DFT results

1. Na3VO4 (Pmn21): r²SCAN net magnetic moment 0.0 μB/atom
2. Au2BrCl (I41md): r2SCAN+rVV10 net magnetic moment 0.0 μB/atom
3. Th2NbN3 (thorium niobium nitride) (Immm): r2SCAN+rVV10 net magnetic moment 0.0 μB/atom
4. CsPd4Si4 (cesium palladium silicide) (I4/m): r2SCAN+rVV10 net magnetic moment 0.0 μB/atom
5. Pb2AcF7 (lead actinium fluoride) (R3m): r2SCAN+rVV10 net magnetic moment 0.0 μB/atom
6. benitoite-type BaTiGe3O9: r²SCAN net magnetic moment 0.0 μB/atom
7. Ba2ZrSi2O8 (P4bm): GGA-PBEsol net magnetic moment 0.0 μB/atom
8. KBr2Cl (P21/m): r2SCAN+rVV10 net magnetic moment 0.0 μB/atom
9. HgTh2N2Te2 (P42/nmc): HSE06 net magnetic moment 0.0 μB/atom
10. NaCaHg intermetallic (Pnma): GGA-PBEsol net magnetic moment 0.0 μB/atom
11. RbKSiF6 (F-43m): r²SCAN net magnetic moment 0.0 μB/atom
12. YNiIn2 intermetallic (Cmcm): r²SCAN net magnetic moment 0.0 μB/atom
13. Li4Si7O16 (Fmm2): r2SCAN+rVV10 net magnetic moment 0.0 μB/atom
14. TlAcTe2 (R-3m): r2SCAN+rVV10 net magnetic moment 0.0 μB/atom
15. Mg3Cd2N (magnesium cadmium nitride) (P-3m1): r²SCAN net magnetic moment 0.0 μB/atom
16. TbTa2SbO8 (C2): r²SCAN (remark: 4f moments left out) net magnetic moment 0.0 μB/atom
17. Sr2SiS4 (P21): r2SCAN+rVV10 net magnetic moment 0.0 μB/atom
18. Ir2PtBe4 intermetallic (I4/mmm): r2SCAN+rVV10 net magnetic moment 0.0 μB/atom
19. Zr2CH2 (P-3m1): r2SCAN+rVV10 net magnetic moment 0.0 μB/atom
20. LiAcSb2Se (P4/nmm): GGA-PBEsol net magnetic moment 0.0 μB/atom
21. ThAuGe (P-6m2): r²SCAN net magnetic moment 0.0 μB/atom
22. Hf5CN4 (R-3m): r²SCAN net magnetic moment 0.0 μB/atom
23. YAuPb (F-43m): GGA-PBE net magnetic moment 0.0 μB/atom
24. CaTl2Pb (P4mm): r²SCAN net magnetic moment 0.0 μB/atom